DFT results

N_C (next to 2 Ge and 2 Sn) in SnGe5C2 (Cm, monoclinic) (sublattice concentration 1/8) was studied in HISS, where its average DOS within approximately ±0.4 eV of the Fermi level equals 0.119 states/eV per atom. BaMg3Ga2(110) (C2/m, monoclinic) (film thickness 8.8 Å) was studied in r²SCAN+SOC, where its workfunction equals 3.03 eV. Within DFT-HSE06, Cd2HgZn2Se5(11-20) (R3m, rhombohedral) (film thickness 8.3 Å) is found to have a VBM depth below vacuum of 6.20 eV. V_K^{×} (6-fold site) in K4CdBr6 (R-3c, rhombohedral) (cell size N_atoms = 44) was studied in DFT-HSE06, where its calculated energy gap between occupied and unoccupied states equals 0.000 eV. Within r²SCAN+rVV10, the (001) surface of CoGa2Al6 (Immm) (18.7 Å film) is found to have an average DOS within approximately ±0.2 eV of the Fermi level of 0.333 states/eV per atom. A thin (11-20)-oriented layer of YbZnSn (~9 Å thick, outermost Sn replaced by In) was studied in DFT-HSE06, where its workfunction equals 3.93 eV. Within PET-OMAD-S (machine-learned potential), Ti4Rh5Al (P4/mmm) is found to have a minimum optical phonon frequency ω_min at the Γ point (imaginary modes negative) of 52.22 cm^-1. MgY2Cu2(100) (P4/mbm, tetragonal) (film thickness 11.4 Å) was studied in HISS+SOC (remark: doubtful), where its average DOS within approximately ±0.2 eV of the Fermi level equals 0.656 states/eV per atom. Within SOGGA, the (001) surface of Mn2Fe (C2/m) (11.2 Å film) is found to have an average DOS within approximately ±0.2 eV of the Fermi level of 1.346 states/eV per atom. Within r²SCAN+SOC, V_Zr^{×} (next to 5 N and 1 O) in Zr5N5O2 (C2/m, monoclinic) (cell size N_atoms = 36) (remark: doubtful: the average over energy may be far from the value at the Fermi level itself, and can even change the other way) is found to have an average DOS within approximately ±0.4 eV of the Fermi level of 0.085 states/eV per atom. Cd2Zn3S4Se(100) (Imm2, orthorhombic) (film thickness 7.9 Å) was studied in DFT (LDA), where its calculated Eg (direct) equals 1.725 eV. Within PET-OMat-S (machine-learned potential), Mo_W in VWCr2 (P4/mmm, tetragonal) (sublattice concentration 1/8) is found to have a substitution energy E_sub of 0.05 eV.